2H-SiC, (0001) in-plane biaxial strain of -0.75% by non-SCC DFTB (tight binding) -> lowest ω_opt(Γ) (< 0 if imaginary) 275.9 cm⁻¹
Mg2SSe (space group P-4m2, #115) by DFT-PBEsol -> lowest ω_opt(Γ) (< 0 if imaginary) 96.63 cm⁻¹
La2GeSiO7 (space group Cm) by MACE-MPA-0 (machine-learned potential) -> lowest ω_opt(Γ) (< 0 if imaginary) 56.68 cm⁻¹
MgCdS2 (space group R-3m) by DFT-PBE -> lowest ω_opt(Γ) (< 0 if imaginary) 108.1 cm⁻¹, ⟨ε_∞⟩ 6.886, directionally averaged long-wavelength refractive index 2.624